A (010) slab of ordered Mg0.5Zn0.5O (space group C2/m, No. 12) (film thickness 6.0 Å) was studied in HSEsol, where its E_vac − E_VBM equals 5.79 eV. A (11-20) slab of In2AlSb2As (space group P3m1, No. 156) (film thickness 8.9 Å) was studied in HSEsol, where its E_vac − E_VBM equals 5.29 eV.